Simulation summary

the gas-phase reaction AlEt3 → AlEt2 + Et was studied in PBE0-D3(BJ), where its Al-C distance to the leaving ligand in the reactant equals 1.967 Å, its total Wiberg-Mayer bond order to the leaving ligand equals 0.82, its relaxed force constant of the bond that breaks equals 216 N/m, its Bader charge on the leaving ligand in the reactant equals -0.76 e and its electronic dissociation energy to unrelaxed fragments equals 356 kJ/mol.